Sr3Ni2Cu4P6 (strontium nickel copper phosphide) (Immm) by anisotropic Eliashberg theory in r2SCAN -> anisotropic Eliashberg T_c (r2SCAN, with any spin-orbit correction) 0.1 K
SrCu intermetallic (P63/mmc) by optB86b-vdW -> magnetic moment per atom 0.00 μB/atom
SrCaCuP2O8 (P-1) by r2SCAN+U -> enthalpy of formation -2.74 eV/atom
NiSnCl6 (nickel tin chloride) (P-31c) by r2SCAN+rVV10 -> mean free path above which phonons carry half of the heat at 300 K (Boltzmann transport, r²SCAN) 28.0 nm, Γ_4ph/Γ_total of heat-carrying phonons at 300 K (r2SCAN, BTE) 7.9 %
ordered Mg0.4Cd0.6Se0.2S0.8 (I-4m2), temperature: 300, mass of: Cd, mass: 65.4 by Boltzmann equation in r2SCAN, with Cd's mass set to 65.4 -> wave-like tunneling fraction of the lattice thermal conductivity at 300 K from the Boltzmann transport equation in r2SCAN with the mass of one element altered 1.43 %, r2SCAN BTE 4ph share of heat-carrying phonon scattering at T = 300 K with mass substitution on one element 22.8 %, phonon mean free path at 50% cumulative lattice thermal conductivity at 300 K (BTE, r2SCAN, one element's mass changed) 91.7 nm, r2SCAN phonon thermal conductivity in the a direction at 300 K from Boltzmann transport theory with one element's mass artificially altered 10.98 W/(m·K), r2SCAN lattice thermal conductivity κ_lat in the b direction at 300 K from the Boltzmann transport equation with one element's mass altered 10.98 W/(m·K), c-axis lattice thermal conductivity at 300 K from the Boltzmann transport equation in r2SCAN with the atomic mass of one element altered 7.76 W/(m·K)
BaFeF4 (barium iron fluoride) (Cmc21), (010)-oriented surface by r2SCAN -> ionization potential (IP) 3.61 eV
AlSiS (R-3m) by r2SCAN+D4 -> calculated bandgap energy 1.14 eV
Hf2CN4 (P-3m1), (01-11)-oriented surface by r2SCAN+rVV10 -> ionization potential (IP) 5.75 eV
Sr2K3SbO6 (C2/m) by HSE06 -> BTE-calculated a-axis lattice thermal conductivity κ_L at T = 300 K at the HSE06 level 4.53 W/(m·K), lattice thermal conductivity along the b axis at 300 K from the Boltzmann transport equation with HSE06 3.69 W/(m·K), κ_L along c at 300 K (HSE06, phonon BTE) 3.38 W/(m·K), phonon mean-free-path at a normalised accumulated thermal conductivity of 0.5 at 300 K (Peierls–Boltzmann equation, HSE06) 27.7 nm, isotropic average of κ_l at 300 K in the absence of isotopic disorder (HSE06 Boltzmann transport calculation) 3.83 W/(m·K), relative contribution of four-phonon processes to the scattering of heat-carrying modes at 300 K, from the Boltzmann transport equation with HSE06 10.0 %
orthorhombic AlDyO3, (001)-oriented surface by r2SCAN -> surface energy 1.88 J m⁻²
CuCrVS4 (copper chromium vanadium sulfide) (Imma) by r2SCAN -> hyperbolic bandwidth 0.00 eV, CIELAB chroma 5, perceptual lightness L* 63, a* (redness/greenness) -2, b* value -4, plasma energy (minimum over polarisation directions) 1.32 eV
CoNi2Sn4 intermetallic (C2/m) by r2SCAN -> magnetic moment per atom 0.00 μB/atom